| crystal | case | theory | remark | result |
|---|---|---|---|---|
| CH$_{3}$CC adspecies on the Al termination of NiAl(100) | - | RPBE//rev-vdW-DF2 | the same calculation in rev-vdW-DF2 missed its lab check | formation energy with CH$_{4}$(g) and H$_{2}$(g) as reference states 3.76 eV |
| (101)-oriented alpha-cristobalite SiO$_{2}$ with 4.9 Q3 Si-OH surface sites per nm² | band of the C-C stretch of CH3 bonded to C (mixed with the rock of CH3 bonded to C; skeletal bend at C bonded to three C and N; the highest in wavenumber of 3 such; 4 modes per cell) at the reacting site after the step O-H* + Mo(NtBu)2(NMe2)2 → O-Mo(NtBu)2(NMe2)* + HNMe2, 1.6 nm² cell | r²SCAN+rVV10 | not checked against measurements; the product may have lower forms | IR intensity per cell with the field normal to the surface 16 km/mol |
| InAs (F-43m) with Y on 1.56% of the In sites (2.8×10²⁰ cm⁻³) | periodic array of neutral dopants, at the undoped r2SCAN+rVV10 lattice, no spin-orbit coupling | r2SCAN | not checked against measurements | rms electron–impurity matrix element times supercell volume at momentum transfer 0.45 Å⁻¹, 1.25 eV from the band edge 120 eV Å³ |
| GaN | Ca–Mn defect pair ($\mathrm{Ca_{Ga}}$–$\mathrm{Mn_{Ga}}$), in its lowest form at each charge | HSE06 | not checked against measurements | relaxation volume ΔV$_{rel}$ of the 0 charge state 9.8 Å3; slope of the defect formation energy versus biaxial strain in the (001) plane (tensile positive) for charge state 0 -259 meV/%; rate of change of the formation energy with uniaxial-stress tensile strain along [100], q = 0, lowest value over orientations -116 meV/%; strain derivative of the defect formation energy for uniaxial stress along [100] (tensile strain positive), charge state 0, maximum over defect orientations -74 meV/% |
| In vacancy near the Al$_{2}$O$_{3}$/InP(001) interface with In termination | 3.5 Å into the InP from interface 1, the upper cation-terminated (001) face of InP against Al2O3, at a site bonded to 4 P | r2SCAN | one site in one model; the defect moves or rebonds away from this site; includes a wider rearrangement of the stack; the same calculation in HSE06 missed its lab check | U_eff = E(q+1) + E(q−1) − 2E(q) at q = 0 0.11 eV; U_eff = E(q+1) + E(q−1) − 2E(q) at q = -1 0.26 eV |
| amorphous HfO$_{2}$ initially with 6.7 OH per nm², after 1.7 per nm² of the OH were replaced with Br | recoil ejection of HfBr from the surface, kick along the outward normal to the group HfBr as a whole, which has 5 Hf-O bonds to the surface and whose Hf lies 2.58 Å below the highest atom, 1.19 nm² cell at 0 K | PBEsol on r²SCAN geometries | not checked against measurements; a learned potential made the glass | unrelaxed binding energy of HfBr (cost of removal as a neutral unit, all atoms fixed) 20.10 eV |
| P-4m2 Si$_{3}$Ge containing P_Si substitutional defects at 1.9×10²⁰ cm⁻³ (0.521% of all Si sites) | ordered alloy, periodic array of neutral dopants, site beside 4 Si, at the undoped r2SCAN lattice, site symmetry -42m, no spin-orbit coupling | r2SCAN | the same calculation in HSE06 missed its lab check; another form is close in energy, and other methods may prefer it | theoretical change in the gap between the host-like VBM and CBM on doping -0.005 eV |
| a shorted capacitor of polar (Pca21) Hf0.5Zr0.5O2 (001) between W(110) electrodes | 8 cation planes thick, ordered alloy, bcc W strained to fit the film, single domain, polarization counted from cubic fluorite, with Si in place of all the outermost cations at its top interface | LDA on r²SCAN+rVV10 geometries | not checked against measurements; an interface reacted | up-minus-down polarization difference in n-type SBH, averaged over both electrodes -0.51 eV |